AM05 run on Ta2RuPt (space group C2/m), (001) surface, 9.7 Å film (remark: doubtful: it includes the strain energy of another functional's geometry) finished: surface energy per unit area = 2.6 J/m2
HSE06 run on Zr2YN3 (space group I4/mmm, tetragonal), (001) facet, t_film = 20.9 Å (remark: doubtful: it includes the strain energy of another functional's geometry) finished: surface energy per unit area = 1.7 J/m2
SOGGA run on TaCoNiSi3 (space group R3m), (11-20) surface, 9.6 Å film (remark: doubtful: it includes the strain energy of another functional's geometry) finished: surface energy per unit area = 2.3 J/m2
WC run on Sn2PbTe3 (space group Immm, orthorhombic), (100) facet, t_film = 11.2 Å (remark: doubtful: it includes the strain energy of another functional's geometry) finished: surface energy per unit area = 0.4 J/m2
PBEsol run on Cu9Ag (space group P4/mmm, tetragonal), (101) facet, t_film = 10.2 Å finished: surface energy per unit area = 1.7 J/m2
PBEsol run on La3PSe2 (space group Immm, orthorhombic), (001) facet, t_film = 19.2 Å finished: surface energy per unit area = 0.8 J/m2
PBEsol+SOC run on FeCuSr2O3S (space group P4/nmm, tetragonal), (100) facet, t_film = 3.8 Å (remark: doubtful: it includes the strain energy of another functional's geometry) finished: surface energy per unit area = 0.8 J/m2
r2SCAN run on Mo6Ta5Hf (space group Immm, orthorhombic), (001) facet, t_film = 13.6 Å finished: surface energy per unit area = 2.9 J/m2